First-principles data

Q: What does r2SCANh give for trigonal Cu12NO16P3 (P3m1)?
A: The crystallographic density Dx is 5.27 g/cm3 and the E_hull (compound itself excluded from the hull) is 263 meV per atom.

Task: estimate the rev-vdW-DF2 result for rhombohedral Ba2GaPd (R3m).
Answer: net magnetization 0.00 μ_B/atom

Task: estimate the r2SCAN+rVV10 result for orthorhombic AsNdTe(210) (Pnma).
Answer: γ_surf 0.90 J/m²

Q: What does HSE06 hybrid DFT give for Sr2Zn3As2O2 (I4/mmm)?
A: The calculated minimum vertical gap between the valence and conduction bands is 1.56 eV.

Task: estimate the r2SCAN+rVV10 result for tetragonal AgAl3As2Te2 (P-4m2).
Answer: ΔHf -0.47 eV per atom

Q: What does HSE06 hybrid DFT give for monoclinic Hg2NpO4 (P21/c)?
A: The calculated band gap Eg is 2.97 eV.

Task: estimate the r2SCAN meta-GGA result for the (110) surface of LaMg3 (Fm-3m) (remark: on (110), next to La).
Answer: r2SCAN E_act for H2_ads dissociation 0.11 eV and ETS(H2 dissociation, r²SCAN) -0.11 eV

Q: What does r2SCAN meta-GGA give for orthorhombic Mn2Pd3 (Cmmm)?
A: The V/N is 14.8 Å^3/atom.

Q: What does r2SCAN+rVV10 give for cubic FePb31Se32 (Pm-3m)?
A: The net magnetization is 0.00 μ_B/atom.

Q: What does r2SCAN meta-GGA give for rhombohedral Al6Ge5 (R-3c)?
A: The lowest E_f (antisite pair) is 1.08 eV.

Q: What does r2SCAN meta-GGA give for monoclinic C5NbZr5 (C2/m)?
A: The modulus of rigidity (G) is 146 GPa and the modulus of elasticity is 357 GPa.

Q: What does r2SCAN meta-GGA give for C15 Ir2Sr?
A: The net magnetization is 0.16 μ_B/atom.

Q: What does HSE06 hybrid DFT give for monoclinic Al7N8Y (Cm)?
A: The calculated band-gap energy (incl. SOC) is 4.53 eV.

Q: What does an optimally tuned hybrid (PBE-based, with a spin-orbit correction) give for orthorhombic Ag2S4SnSr (I222)?
A: The calculated Eg^dir − Eg (optimally tuned hybrid) is 0.75 eV.

Q: What does r2SCAN+U give for a neutral missing oxygen atom in double perovskite Ba2MoNiO6 (O-rich limit)?
A: The ΔEf is 4.77 eV.

Q: What does RPBE give for tetragonal N5ScZr4 (I4/m)?
A: The DFT (RPBE) adsorption energy for H* is -0.01 eV.

Q: What does the study of adsorption in BEEF-vdW (on RPBE's structures) give for hexagonal AsPb3Zr5(11-22) (P63/mcm)?
A: The standard deviation of the hydrogen adsorption energy over the BEEF-vdW ensemble is 0.09 eV.

Q: What does r2SCAN meta-GGA give for rhombohedral S2Sc3 (R-3m)?
A: The elongation of the Wulff polyhedron is 1.2, the equilibrium morphology flatness is 1, the largest {hkl} Wulff area fraction is 100 %, the weighted surface energy of the Wulff shape is 0.73 J/m², the formation energy of a 5 nm nanoparticle is -1.556 eV per atom and the equilibrium crystal shape (ECS) sphericity Ψ is 0.80.

Q: What does r2SCAN meta-GGA give for Er2PdSi3 (P6/mmm)?
A: The bulk modulus B is 114 GPa.

Task: estimate the r2SCAN meta-GGA result for hexagonal Ga3OTi5 (P63/mcm).
Answer: V/N 14.4 Å^3/atom

Task: estimate the r2SCAN meta-GGA result for tetragonal Li4N2Sr(001) (I41/amd).
Answer: IP 3.24 eV

Q: What does r2SCAN+rVV10 give for tetragonal BeCdP4Si2 (I-4)?
A: The crystallographic density Dx is 3.34 g/cm3, the E_hull (compound itself excluded from the hull) is 46 meV per atom and the atomization energy per atom is 3.95 eV per atom.

Task: estimate the r2SCAN meta-GGA result for orthorhombic B4Mg2Ru5(100) (Pbam).
Answer: electron work function 4.37 eV

Task: estimate the r2SCAN+rVV10 result for stannite Ag2GeS4Zn.
Answer: net magnetization 0.00 μ_B/atom

Task: estimate the r2SCAN+rVV10 result for orthorhombic Al2InPd3Y3 (Amm2).
Answer: calculated band gap Eg 0.00 eV

Q: What does r2SCAN meta-GGA give for RbKTeO3 (P-3)?
A: The net magnetization is 0.00 μ_B/atom.

Q: What does the study of doping limits (r2SCAN+rVV10, against HSE06's band edges) give for tetragonal KSe5SnTl (I4/mcm)?
A: The lowest Fermi level attainable by p-type doping, referenced to the VBM is -0.31 eV.

Task: estimate the r2SCAN meta-GGA result for a neutral missing oxygen atom in rhombohedral GaInO4Zn (R3m) (O-rich limit).
Answer: ΔEf 4.51 eV

Task: estimate the r2SCAN meta-GGA result for triclinic BHO9P2RbSc (P-1).
Answer: ΔHf -2.65 eV per atom

Task: estimate the r2SCAN+rVV10 result for TaI2Cl2 (Immm).
Answer: net magnetization 0.00 μ_B/atom

Q: What does r2SCAN meta-GGA give for orthorhombic B4MoTa2Ti3(021) (Amm2)?
A: The γ_surf is 3.21 J/m².

Task: estimate the a search for hops corrected in HSE06 (with a learned potential, which alone relaxed some or all structures) result for Lu2Si2O7 (C2/m) (remark: here with no correction for the supercell's size).
Answer: HSE06-calculated migration energy Em of Cu_i along the easiest route 0.454 eV